Formula & Theory & Work of separation [J/m2] & Young–Dupré contact angle [°] & Interface distance d_int [Å] \\
\hline
Zn(0001) on TiSi2(010) (C49 structure) & r2SCAN+rVV10 & 2.01 & 0 & 1.87 \\